First-principles data

compound; space group; case; theory; remark; isotropic ¹³C hyperfine coupling constant [MHz]; dipolar ¹³C hyperfine coupling constant T (A∥ = a_iso + 2T) [MHz]
4H-SiC; #186; N_C–Si_C, 4H polytype, charge 0, spin 1/2, on the hexagonal site of C and the quasi-cubic site of C, about Cs symmetry, nucleus: C with 4 Si at 1.85 to 1.89 Å, 1.87 Å from the atom with the most spin, mean of 2 alike; r2SCAN on HSE06 geometries; "this charge is never the stable one; in a test radical the isotropic part was over 25% off the all-electron value"; 30.0; 2.47